Calculated properties

EtOH adsorbed on Si(100)-(2×1), with one H on each dimer atom, coverage 0.85 per nm², intact by r²SCAN+rVV10 -> shortest nonbonded O···Si distance between adsorbate O and surface Si 3.26 Å